Simulation summary

Task: estimate the DFT-PBEsol result for a (100) film of MnCoSn4 (about 10 Å thick).
Answer: net spin moment 0.54 μ_B/atom

Q: What does DFT (r2SCAN) give for LaAu2ZnAl2 (P-3m1)?
A: The lattice parameter along the a axis is 4.396 Å, the cell parameter along the c axis is 7.222 Å, the mass density is 8.962 g/cc, the mean NN distance is 2.724 Å and the shortest nearest-neighbor distance is 2.545 Å.

Q: What does PBEsol+U give for a (11-20)-oriented trigonal Ti6NO2 surface (P-31m, no. 162) (10.2 Å film)?
A: The near-Fermi-level density of states (DOS, window half-width ≈ 0.2 eV) is 0.985 states/eV per atom.

Q: What does MS2 give for the (010) surface of Cd4HgS5 (Imm2) (10.3 Å film) (remark: doubtful: it includes the strain energy of another functional's geometry)?
A: The E_surf is 0.42 J/m^2.

Q: What does rVV10 give for a neutral sulfur vacancy (V_S) (site 2 of 3) in trigonal Zr2TiS6 (P-3m1, no. 164) (36-atom cell) (remark: doubtful: the moment doesn't fit the electron count, so bands are partly filled on this k-mesh)?
A: The cell spin magnetic moment is 1.777 μ_B and the maximum local spin moment is 0.194 μ_B.

Task: estimate the TASK result for tetragonal LiLa2AuO2Se2 (P-4m2, no. 115).
Answer: theoretical widest DOS gap near the Fermi level EF 2.134 eV and theoretical HOMO-LUMO gap 2.134 eV

Task: estimate the r2SCAN+rVV10 result for a 2D sheet of orthorhombic Sn3CuO4 (Amm2, no. 38) (2 layers).
Answer: energy of cleavage 0.42 J/m^2

Q: What does DFT-PBEsol give for a (10-10)-oriented trigonal Rh2Co surface (P-3m1, no. 164) (4.6 Å film)?
A: The net spin moment is 0.72 μ_B/atom.

Task: estimate the DFT (LDA) result for MoSi2-type Ti2Pd.
Answer: near-Fermi-level density of states (DOS, window half-width ≈ 0.4 eV) 0.751 states/eV per atom

Q: What does r2SCAN+rVV10 give for a (110)-oriented tetragonal Ru4CoAl5 surface (P4/mmm, no. 123) (8.3 Å film)?
A: The near-Fermi-level density of states (DOS, window half-width ≈ 0.2 eV) is 0.880 states/eV per atom.

Q: What does HSEsol give for monoclinic Ta2SnO6 (C2/c, no. 15)?
A: The theoretical widest DOS gap near the Fermi level EF is 3.095 eV and the theoretical HOMO-LUMO gap is 3.095 eV.

Task: estimate the MACE-MPA-0 (machine-learned potential) result for Zn2AlNO2 (Cmc21).
Answer: arithmetic mean of the Voigt and Reuss shear moduli 59.47 GPa, E_VRH 156.0 GPa, Voigt-Reuss-Hill Poisson ratio ν_VRH 0.312, longitudinal wave velocity of the polycrystalline aggregate 6.704 km s⁻¹, polycrystalline transverse sound velocity 3.505 km s⁻¹ and elastic Debye temperature θD 515.0 K